Simulation summary

Within MACE-MPA-0 (machine-learned potential), AlLiAuSc (F-43m, No. 216) is found to have a volume of 17 Å³ per atom. GaNi2Pt (I-4m2, No. 119) (pressurized to 5 GPa) was studied in r2SCAN meta-GGA, where its volume equals 12 Å³ per atom.